DFT results

layered hexagonal phase of Al0.67Sc0.33N with a boron cation fraction of 8.33%, constrained to stay flat, wz (0001) in-plane lattice, ε∥ = +2%, 1 SQS, Al28Sc16B4N48 by HSE06 on r2SCAN+rVV10 geometries (remark: not checked against measurements) -> highest filled level relative to the wurtzite film's (aligned at the anions) 0.60 eV, lowest empty level relative to the wurtzite film's (aligned at the anions) -0.24 eV